At the rev-vdW-DF2 level, CH₃Cl on the (110) surface of molybdenum shows a minimum bond length from adsorbed-species chlorine to surface molybdenum of 2.58 angstrom, a longest C-H bond length in the adsorbate of 1.10 angstrom and an adsorbate C–Cl bond length of 1.88 angstrom.
According to HSE06, C on the N site next to interstitial H in aluminum nitride (charge -1, spin 1/2, about Cs symmetry, nucleus: Al with 3 N at 1.90 to 1.92 Å and 1 C at 1.92 Å, 3.64 Å from the atom with the most spin) (remark: this charge is never the stable one; the isotropic part lacks core polarization) has a smallest-magnitude principal value of the ²⁷Al hyperfine tensor of 158 MHz, a ²⁷Al principal hyperfine constant A_ii (middle in magnitude) of 159 MHz and a largest-magnitude principal value of the ²⁷Al hyperfine tensor of 195 MHz.
According to HSE06 (relaxed in HSE06), vacant O site in amorphous In–Ga oxide (In:Ga = 1:1) (180-atom sample no. 5) (remark: a learned potential made the glass; not checked against measurements) has an effective long-range hopping barrier with the deepest site as energy zero, charge +2 of 0.89 eV.
At the PBE0-D3(BJ) level, gaseous Ag(hfac)(SMe2) (hfac: hexafluoroacetylacetonato) shows a smallest Ag-O interatomic distance, central atom to ligand of 2.131 angstrom, a max. Ag-O bond length (central atom to ligand) of 2.408 angstrom, an Ag-S internuclear separation (center-ligand) of 2.383 angstrom, an intrinsic atomic orbital (IAO) charge of the central Ag atom of 0.60 e and a q(Ag) of the central atom from Bader analysis of 0.57 e.
According to transition-state theory on ωB97M(2)//PBE0-D3(BJ), the gas-phase reaction Ti(C5Me5)(NMe2)3 → Ti(C5Me5)H(NMe2)2 + MeN=CH2 (remark: not checked against measurements) has a log10[k∞(200 °C)/s⁻¹] of -10.4, a log10[k∞(300 °C)/s⁻¹] of -6.4 and a log10[k∞(400 °C)/s⁻¹] of -3.5.
According to ωB97M-V//ωB97X-D3(BJ), the gas-phase dissociation ZrF3(NMe2)⁺ → ZrF3⁺ + NMe2 (remark: not checked against measurements) has a ΔE of dissociation at 0 K of 3.27 eV.
According to HSE06, a B substitutional next to interstitial Mn in silicon (charge 0, spin 2, about Cs symmetry, nucleus: Si with 4 Si at 2.35 to 2.42 Å and 1 Mn at 2.81 Å, 2.81 Å from the atom with the most spin, mean of 2 alike) (remark: the isotropic part lacks core polarization) has a smallest-magnitude principal value of the ²⁹Si hyperfine tensor of -3.83 MHz, an intermediate-magnitude principal value of the ²⁹Si hyperfine tensor of -4.85 MHz and a silicon-29 hyperfine interaction along the principal axis of strongest coupling of -5.74 MHz.
At the r2SCAN+rVV10 level, the etch step (*CH2)2(*O)SiF + H(g) → (*CH2)(*O)SiF• + *CH3 (H• breaking the Si-C back bond, from the C side; CH2 in place of two of the site's O neighbours) on hydroxylated low-cristobalite SiO₂(101) with 4.9 non-geminal silanols per nm² (1.63 nm² cell) (remark: the product probably lies well above its usual form) shows a ZPE correction to the reaction energy (separated reactants → product) of 0.25 eV.
According to r²SCAN, C on the O site next to F on the O site in monoclinic gallium(III) oxide (charge +1, on the O site with 3 Ga at 1.84 to 1.94 Å) (remark: such values missed their lab check) has an O 1s E_B(defective) − E_B(pristine) in the initial-state picture for an atom 3.5 Å from the defect centre of 0.51 eV, an O 1s E_B(defective) − E_B(pristine) in the initial-state picture for an atom 3.7 Å from the defect centre of 0.22 eV and an O 1s E_B(defective) − E_B(pristine) in the initial-state picture for an atom 3.8 Å from the defect centre of 0.13 eV.
At the LAK on r2SCAN geometries level, a Zn atom (bonded to 4 O; 2.82 Å from the defect) at an O vacancy holding two H (charge +2; as one H on metal and a hydroxyl; the missing O was bonded to 2 In and 2 Zn; nearest metals Zn at 1.8 Å, Zn at 2.3 Å, In at 2.5 Å, In at 2.6 Å and Zn at 2.8 Å) in amorphous In-Zn-O with In:Zn = 1:3 (remark: such values missed their lab check; a learned potential made the glass; the sign means little, as η is near 1) shows a ⁶⁷Zn quadrupolar coupling constant C_Q of 22.1 MHz.
According to optB88-vdW//rev-vdW-DF2, CH3NCH adsorbed on Ir(111) (remark: the same calculation in rev-vdW-DF2 missed its lab check) has an E_form (ref. CH₄(g), NH₃(g), H₂(g)) of 1.35 eV.
At the r2SCAN+rVV10 level, CF₃ on H-terminated Si₀.₅Ge₀.₅(100)-(2×1), with one H per dimer atom (coverage 0.82 per nm², intact) (remark: one random arrangement of the alloy; at best metastable, as a reacted form is lower in r2SCAN+rVV10; a bond of the surface opens) shows a deformation energy of the surface of 2.41 eV, an energy cost of distorting the adsorbate from its free geometry to its adsorbed geometry of 0.23 eV, an interaction energy of the deformed adsorbate and surface of -3.64 eV, an E_ads,nl (nonlocal dispersion part of the adsorption energy) of -0.19 eV, a zero-point energy change upon adsorption (ΔZPE) of 0.04 eV and a maximum harmonic frequency of the adsorbate of 1152 cm^-1.